When YInSc8Ga2N12 (C2/m) is calculated with r2SCAN (remark: doubtful: the cell and its end members may not have kept one structure), the ΔE_mix vs. Cmmm YSc4GaN6 and Cmmm InSc4GaN6 is -7.381 meV/atom.